Computed values

formula, space group, functional, hole eff. mass (directional harmonic avg.) [m₀]
ordered Cd₀.₅Zn₀.₅Se, P3m1, PBE, 0.198
WMo₂S₂Se₄, Cm, PBE+D3(BJ), 0.829